DFT results

[DFT-r2SCAN] ordered MgSe0.5S0.5 (R3m): volume = 24.4 Å³/atom
[anisotropic Eliashberg theory in r2SCAN] NaSc2S3 (P6_3/mmc): superconducting temperature by anisotropic Eliashberg theory in r2SCAN, with any correction for spin-orbit coupling = 0.2 K
[r2SCAN+rVV10, with independent particles] HgSn2Bi2 (I4/mmm): film's extinction coefficient k at 193 nm = 1.90, film's refractive index n at 193 nm = 0.44
[DFT-r2SCAN] Ba(N3)2(001) (P2_1/m): surface energy = 0.18 J/m2